Simulation summary

* Pu2C3-type diyttrium tricarbide: DFT-r2SCAN V/N 14.0 Å^3/atom